{"compound": "amorphous In-Ga-Zn oxide (In:Ga:Zn = 1:1:2)", "system": "Zn atom (bonded to 4 O; to 5 O without the defect; 2.23 Å from the defect) at interstitial H (charge +1; as a hydroxyl; nearest metals Zn at 2.2 Å, Zn at 2.4 Å, Zn at 2.5 Å, Ga at 2.5 Å and In at 2.7 Å)", "method": "r2SCAN", "remark": "not checked against measurements; a learned potential made the glass; without the cell's charged background, about 0.2 eV higher per unit of positive charge; with the core hole its sign may differ", "initial-state Zn 1s binding-energy shift (relative to its element's mean in the defect-free film) [eV]": 0.04, "initial-state Zn 1s binding-energy shift (relative to the same atom without the defect) [eV]": 0.32}
{"compound": "In-Ga-Zn oxide (amorphous, 3:1:1 metal atomic ratio)", "system": "Zn atom (bonded to 5 O; to 4 O without the defect; 3.68 Å from the defect) at an O vacancy holding one H (charge -1; as H on metal; the missing O was bonded to 2 In and 1 Zn; nearest metals In at 1.6 Å, In at 2.1 Å, In at 2.2 Å, Zn at 2.6 Å and Zn at 3.1 Å)", "method": "r2SCAN", "remark": "not checked against measurements; a learned potential made the glass; it may ionize in a larger cell; metals trap two of the electrons, and in HSE06 such forms are almost never as stable as charge +1; without the cell's charged background, about 0.2 eV higher per unit of positive charge; with the core hole its sign may differ", "initial-state Zn 1s binding-energy shift (relative to its element's mean in the defect-free film) [eV]": -0.02, "initial-state Zn 1s binding-energy shift (relative to the same atom without the defect) [eV]": 0.13}
{"compound": "InGaZnO4 (amorphous, quench rate = 270 K/ps)", "system": "Zn atom (bonded to 4 O; 3.06 Å from the defect) at interstitial H (charge -1; as H on metal; nearest metals In at 1.8 Å, In at 2.8 Å, Zn at 3.1 Å, Ga at 3.1 Å and Zn at 3.3 Å)", "method": "r2SCAN", "remark": "not checked against measurements; a learned potential made the glass; usually not the lowest form at this charge; without the cell's charged background, about 0.2 eV higher per unit of positive charge; with the core hole its sign may differ", "initial-state Zn 1s binding-energy shift (relative to its element's mean in the defect-free film) [eV]": 0.09, "initial-state Zn 1s binding-energy shift (relative to the same atom without the defect) [eV]": -0.13}
{"compound": "a-In-Zn-O (cation ratio In:Zn = 1:1)", "system": "Zn atom (with a share of the trapped electrons; neighbours O at 2.00, 2.03 and 2.24 Å; nearest metal Zn at 2.64 Å; 1.71 Å from the defect) at an O vacancy (charge 0; the missing O was bonded to 1 In and 3 Zn; nearest metals Zn at 1.5 Å, Zn at 1.7 Å, Zn at 1.7 Å, Zn at 2.7 Å and In at 3.0 Å)", "method": "r2SCAN", "remark": "not checked against measurements; a learned potential made the glass; it may ionize in a larger cell; includes a lasting rearrangement of the glass; with the core hole its sign may differ", "initial-state Zn 1s binding-energy shift (relative to its element's mean in the defect-free film) [eV]": 0.69, "initial-state Zn 1s binding-energy shift (relative to the same atom without the defect) [eV]": 0.70}
{"compound": "In-Ga-Zn oxide (amorphous, 1:1:4 metal atomic ratio)", "system": "Zn atom (neighbours O at 1.89, 1.90 and 1.95 Å; nearest metal Zn at 3.11 Å; 2.48 Å from the defect) at an O vacancy (charge +2; the missing O was bonded to 1 In and 3 Zn; nearest metals In at 1.6 Å, Zn at 2.5 Å, Zn at 2.5 Å, Zn at 2.7 Å and Ga at 3.0 Å)", "method": "r2SCAN", "remark": "not checked against measurements; a learned potential made the glass; without the cell's charged background, about 0.2 eV higher per unit of positive charge; with the core hole its sign may differ", "initial-state Zn 1s binding-energy shift (relative to its element's mean in the defect-free film) [eV]": 0.76, "initial-state Zn 1s binding-energy shift (relative to the same atom without the defect) [eV]": 1.13}
{"compound": "a-In-Zn-O (cation ratio In:Zn = 1:2)", "system": "Zn atom (bonded to 4 O; 3.66 Å from the defect) at an O vacancy holding one H (charge +1; as H on metal; the missing O was bonded to 1 In and 2 Zn; nearest metals Zn at 1.9 Å, In at 2.0 Å, Zn at 2.0 Å, In at 3.2 Å and Zn at 3.3 Å)", "method": "r2SCAN", "remark": "not checked against measurements; a learned potential made the glass; without the cell's charged background, about 0.2 eV higher per unit of positive charge; with the core hole its sign may differ", "initial-state Zn 1s binding-energy shift (relative to its element's mean in the defect-free film) [eV]": 0.56, "initial-state Zn 1s binding-energy shift (relative to the same atom without the defect) [eV]": 0.12}
{"compound": "amorphous Ga-Zn oxide (Ga:Zn = 1:1)", "system": "Zn atom (bonded to 4 O; to 5 O without the defect; 3.59 Å from the defect) at an O vacancy holding one H (charge +1; as H on metal; the missing O was bonded to 1 Ga and 3 Zn; nearest metals Zn at 1.7 Å, Zn at 1.8 Å, Zn at 2.6 Å, Ga at 3.2 Å and Ga at 3.2 Å)", "method": "r2SCAN", "remark": "not checked against measurements; a learned potential made the glass; includes a lasting rearrangement of the glass; without the cell's charged background, about 0.2 eV higher per unit of positive charge; with the core hole its sign may differ", "initial-state Zn 1s binding-energy shift (relative to its element's mean in the defect-free film) [eV]": 0.69, "initial-state Zn 1s binding-energy shift (relative to the same atom without the defect) [eV]": 0.47}
{"compound": "In-Ga-Zn oxide (amorphous, 2:1:2 metal atomic ratio)", "system": "Zn atom (neighbours O at 1.90, 1.97, 2.03 and 2.07 Å; nearest metal In at 3.02 Å), melt-quench model no. 4, without defects", "method": "r2SCAN", "remark": "not checked against measurements; a learned potential made the glass", "initial-state Zn 1s binding-energy shift (relative to its element's mean in the defect-free film) [eV]": 0.01}
{"compound": "amorphous Ga-Zn oxide (Ga:Zn = 1:5)", "system": "Zn atom (bonded to 4 O and 1 H; to 4 O without the defect; 2.23 Å from the defect) at interstitial H (charge -1; as H on metal; nearest metals Zn at 1.6 Å, Zn at 1.7 Å, Zn at 2.2 Å, Zn at 2.8 Å and Zn at 3.2 Å)", "method": "r2SCAN", "remark": "not checked against measurements; a learned potential made the glass; usually not the lowest form at this charge; includes a lasting rearrangement of the glass; without the cell's charged background, about 0.2 eV higher per unit of positive charge; with the core hole its sign may differ", "initial-state Zn 1s binding-energy shift (relative to its element's mean in the defect-free film) [eV]": -0.12, "initial-state Zn 1s binding-energy shift (relative to the same atom without the defect) [eV]": 0.00}
{"compound": "In-Ga-Zn oxide (amorphous, 5:1:6 metal atomic ratio)", "system": "Zn atom (with a share of the trapped electrons; neighbours O at 1.92, 2.03 and 2.11 Å; nearest metal In at 2.56 Å; 1.76 Å from the defect) at an O vacancy holding one H (charge -1; as H on metal; the missing O was bonded to 2 In and 2 Zn; nearest metals Zn at 1.8 Å, In at 2.0 Å, Zn at 2.3 Å, In at 2.7 Å and In at 3.7 Å)", "method": "r2SCAN", "remark": "not checked against measurements; a learned potential made the glass; it may ionize in a larger cell; metals trap two of the electrons, and in HSE06 such forms are almost never as stable as charge +1; without the cell's charged background, about 0.2 eV higher per unit of positive charge; with the core hole its sign may differ", "initial-state Zn 1s binding-energy shift (relative to its element's mean in the defect-free film) [eV]": 0.63, "initial-state Zn 1s binding-energy shift (relative to the same atom without the defect) [eV]": 0.62}
{"compound": "In-Ga-Zn oxide (amorphous, 1:3:2 metal atomic ratio)", "system": "Zn atom (bonded to 4 O; 3.51 Å from the defect) at interstitial H (charge -1; as H on metal; nearest metals Ga at 1.5 Å, Zn at 2.5 Å, In at 2.5 Å, Ga at 3.0 Å and Zn at 3.4 Å)", "method": "r2SCAN", "remark": "not checked against measurements; a learned potential made the glass; usually not the lowest form at this charge; without the cell's charged background, about 0.2 eV higher per unit of positive charge; with the core hole its sign may differ", "initial-state Zn 1s binding-energy shift (relative to its element's mean in the defect-free film) [eV]": -0.23, "initial-state Zn 1s binding-energy shift (relative to the same atom without the defect) [eV]": 0.00}
{"compound": "a-In-Zn-O (cation ratio In:Zn = 1:5)", "system": "Zn atom (bonded to 4 O; to 5 O without the defect; 3.64 Å from the defect) at an O vacancy (charge 0; the missing O was bonded to 3 In and 2 Zn; nearest metals In at 1.5 Å, Zn at 2.2 Å, Zn at 2.3 Å, In at 2.6 Å and In at 2.6 Å)", "method": "r2SCAN", "remark": "not checked against measurements; a learned potential made the glass; with the core hole its sign may differ", "initial-state Zn 1s binding-energy shift (relative to its element's mean in the defect-free film) [eV]": 0.19, "initial-state Zn 1s binding-energy shift (relative to the same atom without the defect) [eV]": 0.05}
{"compound": "amorphous Ga-Zn oxide (Ga:Zn = 2:1)", "system": "Zn atom (bonded to 4 O; 3.25 Å from the defect) at interstitial H (charge +1; as a hydroxyl; nearest metals Ga at 2.4 Å, Ga at 2.5 Å, Zn at 2.8 Å, Zn at 2.9 Å and Zn at 3.3 Å)", "method": "r2SCAN", "remark": "not checked against measurements; a learned potential made the glass; includes a lasting rearrangement of the glass; without the cell's charged background, about 0.2 eV higher per unit of positive charge; with the core hole its sign may differ", "initial-state Zn 1s binding-energy shift (relative to its element's mean in the defect-free film) [eV]": -0.13, "initial-state Zn 1s binding-energy shift (relative to the same atom without the defect) [eV]": 0.12}
{"compound": "amorphous In-Zn oxide (In:Zn = 1:3)", "system": "Zn atom (bonded to 4 O; 2.98 Å from the defect) at an O vacancy holding two H (charge 0; as two H on metals; the missing O was bonded to 3 In and 1 Zn; nearest metals In at 2.1 Å, Zn at 2.1 Å, In at 2.2 Å, In at 2.6 Å and Zn at 2.9 Å)", "method": "r2SCAN", "remark": "not checked against measurements; a learned potential made the glass; with the core hole its sign may differ", "initial-state Zn 1s binding-energy shift (relative to its element's mean in the defect-free film) [eV]": 0.04, "initial-state Zn 1s binding-energy shift (relative to the same atom without the defect) [eV]": -0.09}
{"compound": "a-In-Zn-O (cation ratio In:Zn = 5:1)", "system": "Zn atom (bonded to 4 O; 3.74 Å from the defect) at interstitial H (charge -1; as a hydroxyl; nearest metals In at 2.4 Å, In at 2.7 Å, In at 2.7 Å, In at 2.7 Å and In at 2.8 Å)", "method": "r2SCAN", "remark": "not checked against measurements; a learned potential made the glass; it may ionize in a larger cell; metals trap two of the electrons, and in HSE06 such forms are almost never as stable as charge +1; without the cell's charged background, about 0.2 eV higher per unit of positive charge; with the core hole its sign may differ", "initial-state Zn 1s binding-energy shift (relative to its element's mean in the defect-free film) [eV]": 0.03, "initial-state Zn 1s binding-energy shift (relative to the same atom without the defect) [eV]": 0.37}
{"compound": "In-Ga-Zn oxide (amorphous, 1:3:6 metal atomic ratio)", "system": "Zn atom (bonded to 4 O; to 5 O without the defect; 3.15 Å from the defect) at interstitial H (charge -1; as a hydroxyl; nearest metals Zn at 2.5 Å, Zn at 2.6 Å, Zn at 2.7 Å, Ga at 2.8 Å and Ga at 2.8 Å)", "method": "r2SCAN", "remark": "not checked against measurements; a learned potential made the glass; metals trap two of the electrons, and in HSE06 such forms are almost never as stable as charge +1; without the cell's charged background, about 0.2 eV higher per unit of positive charge; with the core hole its sign may differ", "initial-state Zn 1s binding-energy shift (relative to its element's mean in the defect-free film) [eV]": 0.41, "initial-state Zn 1s binding-energy shift (relative to the same atom without the defect) [eV]": 0.28}
{"compound": "In-Ga-Zn oxide (amorphous, 1:2:1 metal atomic ratio)", "system": "Zn atom (bonded to 4 O; 3.03 Å from the defect) at an O vacancy holding one H (charge +1; as H on metal; the missing O was bonded to 3 In and 1 Ga; nearest metals In at 1.9 Å, In at 2.5 Å, In at 2.6 Å, Ga at 2.7 Å and Zn at 3.0 Å)", "method": "r2SCAN", "remark": "not checked against measurements; a learned potential made the glass; includes a lasting rearrangement of the glass; without the cell's charged background, about 0.2 eV higher per unit of positive charge; with the core hole its sign may differ", "initial-state Zn 1s binding-energy shift (relative to its element's mean in the defect-free film) [eV]": -0.06, "initial-state Zn 1s binding-energy shift (relative to the same atom without the defect) [eV]": -0.47}
{"compound": "In-Ga-Zn oxide (amorphous, 5:1:3 metal atomic ratio)", "system": "Zn atom (bonded to 5 O; 3.97 Å from the defect) at an O vacancy (charge +2; the missing O was bonded to 1 Ga and 2 Zn; nearest metals Zn at 2.4 Å, Zn at 2.5 Å, Ga at 2.7 Å, In at 2.9 Å and Ga at 3.4 Å)", "method": "r2SCAN", "remark": "not checked against measurements; a learned potential made the glass; without the cell's charged background, about 0.2 eV higher per unit of positive charge; with the core hole its sign may differ", "initial-state Zn 1s binding-energy shift (relative to its element's mean in the defect-free film) [eV]": 0.00, "initial-state Zn 1s binding-energy shift (relative to the same atom without the defect) [eV]": 0.05}
{"compound": "amorphous In-Ga-Zn oxide (In:Ga:Zn = 3:1:2)", "system": "Zn atom (bonded to 4 O; 2.90 Å from the defect) at interstitial H (charge -1; as a hydroxyl; nearest metals Zn at 2.3 Å, Zn at 2.5 Å, In at 2.8 Å, In at 2.8 Å and Zn at 2.9 Å)", "method": "r2SCAN", "remark": "not checked against measurements; a learned potential made the glass; it may ionize in a larger cell; metals trap two of the electrons, and in HSE06 such forms are almost never as stable as charge +1; without the cell's charged background, about 0.2 eV higher per unit of positive charge; with the core hole its sign may differ", "initial-state Zn 1s binding-energy shift (relative to its element's mean in the defect-free film) [eV]": -0.06, "initial-state Zn 1s binding-energy shift (relative to the same atom without the defect) [eV]": 0.10}
{"compound": "a-In-Zn-O (cation ratio In:Zn = 2:1)", "system": "Zn atom (bonded to 4 O; to 5 O without the defect; 2.94 Å from the defect) at interstitial H (charge -1; as a hydroxyl; nearest metals Zn at 2.2 Å, In at 2.6 Å, Zn at 2.9 Å, In at 3.1 Å and In at 3.1 Å)", "method": "r2SCAN", "remark": "not checked against measurements; a learned potential made the glass; the structure isn't a minimum in HSE06; it may ionize in a larger cell; metals trap two of the electrons, and in HSE06 such forms are almost never as stable as charge +1; includes a lasting rearrangement of the glass; without the cell's charged background, about 0.2 eV higher per unit of positive charge; with the core hole its sign may differ", "initial-state Zn 1s binding-energy shift (relative to its element's mean in the defect-free film) [eV]": -0.39, "initial-state Zn 1s binding-energy shift (relative to the same atom without the defect) [eV]": -0.21}